DFT results

DFT (PBEsol) predicts that the band of the scissor of SiH2 bonded to I and O (one mode per cell) at the reacting site after the step O-H* + SiH2I2 → O-SiH2I* + HI on OH-terminated α-cristobalite SiO2(101) with 4.9 single Si-OH groups per nm² (1.6 nm² supercell) (remark: not checked against measurements; the product may have lower forms) has an IR band intensity per simulation cell (electric field along the surface normal) of 2.6 km/mol.

DFT (PBEsol) gives the band of the antisymmetric Si-Cl stretch of Cl bonded to Si (one mode per cell) at the reacting site after the step SiH2Cl2(g) → SiHCl2* + H* (at two bonded surface atoms (bare Si and bare Si)) on otherwise hydrogen-terminated Si(110) surface (1.3 nm² supercell) (remark: not checked against measurements; the product may have lower forms) an IR band intensity per simulation cell (electric field along the surface normal) of 0.0 km/mol.

rev-vdW-DF2 gives the band of the symmetric Si-C stretch of CH3 bonded to Si (mixed with the skeletal bend at Si bonded to two C, N and O; one mode per cell) at the reacting site after the step O-H* + SiMe2(NMe2)2 → O-SiMe2(NMe2)* + HNMe2 on hydroxylated α-Al2O3(0001), with 15.3 bridging OH per nm² (1.4 nm² cell) (remark: not checked against measurements; the product may have lower forms) an IR band intensity per simulation cell (electric field along the surface normal) of 0.0 km/mol.

rev-vdW-DF2 predicts that the band of the antisymmetric N-H stretch of weakly hydrogen-bonded NH2 bonded to Si (5 modes per cell) at the reacting site before the step N-H* + Hf(NMe2)4 → N-Hf(NMe2)3* + HNMe2 on β-Si3N4(0001) with 6.0 NH2 and 6.0 NH per nm² (1.5 nm² cell) (remark: not checked against measurements) has an IR band intensity per simulation cell (electric field along the surface normal) of 18 km/mol.